First-principles data

Within AMSET (on HSE06's bands), Mg5SiAs2 (space group R-3m) (wavelength: 850, thickness: 600, diameter: 5, bias: 1.2, gap: HSE06, bands: hse06) is found to have a photodiode electron mobility μn of 156.6 cm²/(V s) and a photodiode hole mobility μh of 25.1 cm²/(V s). ZnAlAsSe (space group R3m) (temperature: 300, grain: 20) was studied in HSE06 hybrid DFT, where its lattice thermal conductivity along the c axis at 300 K (BTE, HSE06) equals 16.11 W m-1 K-1. NaCu3Hf2O6 (space group C2/m) was studied in r2SCAN meta-GGA, where its net magnetic moment μ equals 0.0 μ_B/atom. Within r2SCAN meta-GGA, TiTa4Fe6Sb5 (space group I-4) is found to have an atomic volume of 16 Å³/atom.